[PBEsol] Ru2 supported on (2×1)-reconstructed Si0.5Ge0.5(100) with a single H bonded to each atom of every surface dimer, most stable structure found, including reactions with the surface (remark: the same calculation in r2SCAN+rVV10 missed its lab check; an atom lies within the surface; it reacts with the surface, and a lower structure may well be missing): cluster binding energy per atom vs. separated adatoms on the surface (positive = bound) = 0.57 eV, formation energy per atom relative to the bulk metal = 1.88 eV, binding energy per atom relative to free atoms (positive = bound) = 5.89 eV
[optB88-vdW//r2SCAN+rVV10] dried non-crystalline SiO2 featuring exposed, strained Si sites and free OH groups at an areal density of 1.4 nm⁻², reaction O-H* + Hf(NMe2)4 → O-Hf(NMe2)3* + HNMe2 (Hf(NMe2)4 = tetrakis(dimethylamido)hafnium) at a full inhibitor layer of butanethiol (bound by BuSH → C4H9S* + H*; 0.7 per nm²), A = 1.45 nm² per cell (remark: not checked against measurements; one patch of a glass that a learned potential made; the slab has a lower form): reaction energy from the separated reactants to the adsorbed products = -2.42 eV, ΔE, separated reactants → separated products = -1.73 eV
[r²SCAN] YAl3N4 (Cm), Hf on Y's site, an ordered alloy: number of unpaired electrons in the +1 charge state = 0.0, number of unpaired electrons in the 0 charge state = 1
[r²SCAN] a-InGaZnO (In:Ga:Zn = 1:3:2), O atom (bonded to 3 Ga; 2.75 Å from the defect) at an O vacancy holding two H (charge +2; as one H on metal and a hydroxyl; the missing O was bonded to 1 Ga and 3 Zn; nearest metals Ga at 1.7 Å, Zn at 2.1 Å, Zn at 2.2 Å, Zn at 2.7 Å and Ga at 3.0 Å) (remark: not checked against measurements; a learned potential made the glass; includes a lasting rearrangement of the glass; without the cell's charged background, about 0.2 eV higher per unit of positive charge; with the core hole its sign may differ): initial-state O 1s binding energy relative to the average for oxygen in the defect-free film = 0.62 eV, initial-state O 1s core-level shift (CLS) from the same atom's binding energy in the pristine structure = 0.07 eV
[rev-vdW-DF2] single nickel solute atom on a substitutional site 4.2 Å below the (0001) surface of ruthenium: vertical position of Ni above the clean surface's outermost atoms = -4.22 Å, Ni off-centering distance = 0.03 Å, Ni–Ru nearest-neighbour distance = 2.64 Å, Bader charge of the nickel atom = 0.00 e, maximum host-atom displacement = 0.03 Å
[PBEsol on r2SCAN geometries] Al1 N1 (No. 186), I2 stacking fault on (0001), 2×10²⁰ h⁺/cm³ in the valence band (remark: not checked against measurements): fault energy per unit area = 192 mJ/m²
[r²SCAN] H at an interstitial site in amorphous Ga-Zn oxide (Ga:Zn = 5:1 at. ratio), 174-atom supercell, sample 4, EF at the CBM, referenced to ½H2 (remark: a learned potential made the glass; not checked against measurements; includes a lasting rearrangement of the glass): energy of formation at the most favourable site as a hydroxyl group with two neighbouring trapped electrons (charge -1) = 0.35 eV
[ωB97M-V//ωB97X-D3(BJ)] dissociative electron ionisation of an isolated Pt(C2H4)(CO)2 molecule into Pt(C2H4)(CO)⁺, neutral CO and 2 outgoing electrons (remark: not checked against measurements; far from the other functionals): reaction threshold energy from thermochemistry at 0 K = 9.33 eV
[r2SCAN+rVV10] organosilicate glass (SiCOH) with CH3/Si = 1/3 (Si30C10O55H30 model), reaction Si-O + H2 → Si-H + H-O of one molecule with one Si-O bond, final state, one representative site with initial d(Si–O) = 1.61 Å and ∠Si–O–Si = 142°, attacked Si neighbors 4 O, leaving O neighbors 2 Si (remark: the glass is a bond-switching model): QTAIM charge of the attacked Si center = 3.12 e, partial charge (Bader) on the leaving O = -1.45 e, QTAIM charge of the molecule's attacking H atom = -0.65 e, AIM charge on the hydrogen atom being transferred = 0.63 e
[RPBE//rev-vdW-DF2] Al–I scission (Al(CH3CH(CH3)O)I2* → Al(CH3CH(CH3)O)I* + I*) on the Al termination of γ-TiAl(110) (remark: this method puts whole depositions too far uphill): reaction energy with each species adsorbed separately = 0.01 eV
[LAK on r2SCAN geometries] GaAs (space group F-43m) doped with 8.1×10²⁰ cm⁻³ Si occupying 3.7% of the Ga sublattice, neutral dopants on a regular lattice, r2SCAN cell of the dopant-free crystal, SOC off (remark: not checked against measurements; the sampled k-points may miss some valleys): Fermi level referenced to the CBM in the charged, jellium-compensated undoped cell with as many conduction electrons = 0.617 eV
[ωB97M-V//ωB97X-D3(BJ)] gaseous RuF3⁻, quintet, anion of: ruthenium trifluoride: electronic energy of the S = 1 state relative to the S = 2 state = 0.25 eV
[transition-state theory on PBEsol with r2SCAN+rVV10's prefactor] lone Ru adatom on the Cu-alloyed Ta(110) surface, with Cu in 25% of top-layer sites (remark: not checked against measurements; the added element's arrangement is assumed; the prefactor is assumed, and may be tenfold off): per-path rate constant for adatom exchange with a surface atom at 25 °C = 280 s⁻¹, per-path rate constant for adatom exchange with a surface atom at 100 °C = 30000 s⁻¹, per-path rate constant for adatom exchange with a surface atom at 250 °C = 6e+06 s⁻¹, per-path rate constant for adatom exchange with a surface atom at 400 °C = 1.1e+08 s⁻¹
[r2SCAN+rVV10] otherwise uncovered (001) face of silicon in its 2×1 reconstruction, band of the bend of SiH bonded to three Si (2 modes per cell) at the reacting site before the step H* + Cl* → HCl(g) (at neighbouring atoms of two dimers in one row (Si-H and Ge-Cl)), in-plane cell area of 2.4 nm²: intensity-weighted average harmonic wavenumber = 599 cm^-1, harmonic frequency ω of the deuterated analog (D for H) = 444 cm^-1
[B2GP-PLYP-D3(BJ)//ωB97X-D3(BJ)] gas-phase DEA reaction PtOBr2 + e⁻ → PtBr2 + O⁻ (remark: not checked against measurements; a ground state's spin is unsure): reaction threshold energy from thermochemistry at 0 K = 1.27 eV
[rev-vdW-DF2//r2SCAN+rVV10] EtOH adsorbed on bare α-Al2O3(0001), molecular adsorption, coverage 0.73 nm⁻²: ΔE_ads (negative means binding) = -1.59 eV
[r2SCAN+rVV10] amorphous HfO2 with 6.7 OH per 100 Å² of surface, reaction Si(nBu)(OH)3 → Si(nBu)(OH)2* + OH* (Si(nBu)(OH)3 = butyltrihydroxysilane), A = 1.19 nm² per cell (remark: not checked against measurements; one patch of a glass that a learned potential made; other bonds change too): reaction energy from the separated reactants to the adsorbed products = -1.22 eV
[LAK] CaPtSb (Pnma), r2SCAN structure, axes b < a < c: Fermi velocity averaged over the Fermi surface = 6.10 ×10⁵ m/s
[HSE06+rVV10 on r2SCAN+rVV10 geometries] one W atom on a free-standing pristine MoS2 monolayer with the trigonal prismatic 1H structure (remark: the same calculation in r2SCAN+rVV10 missed its lab check; a lower state that displaces an atom of the sheet isn't counted): Eb at the lowest-energy site, relative to the free atom (positive = bound) = 3.54 eV
[LAK on r2SCAN geometries] amorphous Ga-Zn mixed oxide with a molar Ga-to-Zn ratio of 1:5, Zn atom (neighbours O at 1.92, 1.97 and 2.00 Å; nearest metal Zn at 2.91 Å; 2.0 Å from the defect) at an O vacancy (charge +1; the missing O was bonded to 4 Zn; nearest metals Zn at 1.5 Å, Zn at 2.0 Å, Zn at 2.0 Å, Zn at 2.9 Å and Zn at 3.5 Å) (remark: a learned potential made the glass; this form is never the stable one in HSE06): s-projected atomic spin population (PAW sphere) = 0.036 electrons, p-orbital spin population in the atom's PAW sphere = 0.045 electrons, spin-up minus spin-down d occupation in the atom's PAW sphere = 0.008 electrons
[r²SCAN] a-InGaZnO (In:Ga:Zn = 5:1:3), O atom (bonded to 2 In, 1 Ga and 1 Zn; 2.43 Å from the defect) at an O vacancy holding one H (charge +1; as H on metal; the missing O was bonded to 1 Ga and 2 Zn; nearest metals Ga at 1.8 Å, Zn at 2.0 Å, Zn at 2.3 Å, Zn at 2.9 Å and Zn at 3.2 Å) (remark: not checked against measurements; a learned potential made the glass; without the cell's charged background, about 0.2 eV higher per unit of positive charge; with the core hole its sign may differ): initial-state O 1s binding energy relative to the average for oxygen in the defect-free film = 0.34 eV, initial-state O 1s core-level shift (CLS) from the same atom's binding energy in the pristine structure = 0.26 eV
[HSE06] zinc-blende InP (F-43m), Li on In's site, charge -2: diagonal element of the isotropic on-site force-constant matrix of Li = 3.7 eV/Å²
[r2SCAN + transition-state theory] O-vacancy defect in an a-Ga-Zn-O film composition of Ga:Zn = 1:2 (atomic), structure 7, 156 atoms per cell (remark: a learned potential made the glass; not checked against measurements; corrected for the glass's own relaxation): activation energy of the defect diffusion coefficient, charge +2, 100–400 °C = 1.32 eV, log₁₀(D₀ / cm² s⁻¹) for charge state +2, 100–400 °C = -0.7
[RPBE on rescaled rev-vdW-DF2 geometries] outward hopping of atomic H at the Nb(110) facet, 1.6 at./nm² of H, subsurface-to-surface migration between the most stable sites, starting depth up to 2.15 Å: Ea (overall, without ZPE) = 0.20 eV